First-principles data

crystal  case  method  remark  result
vacuum-separated HfO₂ (110) slab containing 4 cation layers and constructed from the monoclinic structure (space group P21/c)  bare  r2SCAN+rVV10  the same calculation in HSE06 missed its lab check; the k-mesh can miss a band edge  bulk-referenced ionization potential (average of the two surfaces) 6.24 eV
polar o-phase (Pca21) Hf₀.₅Zr₀.₅O₂ (011) film with 8 layers of metal ions and vacuum on both sides  polar axis c, Hf and Zr in alternate planes, with 2 × (OH⁻ added on the positive face and H⁺ added on the negative face) per 37 Å² cell  HSE06 on r2SCAN+rVV10 geometries  this method missed its lab check; sensitive to the arrangement of H; the k-mesh can miss a band edge  ionization energy (IE) from the bulk VBM at the face with positive polarization charge 6.75 eV; ionisation energy I from bulk Ev at the surface with negative bound charge 5.84 eV
a free-standing (001) film of 12 cation layers cut from polar orthorhombic (Pca21) ZrO2  polar axis c, with 1 × (F⁻ added on the positive face and O replaced by F on the negative face) per 27 Å² cell  one-shot HSE06 on r2SCAN+rVV10 orbitals and geometries  this method missed its lab check; the k-mesh can miss a band edge  ionization energy (IE) from the bulk VBM at the face with positive polarization charge 7.48 eV; ionisation energy I from bulk Ev at the surface with negative bound charge 8.11 eV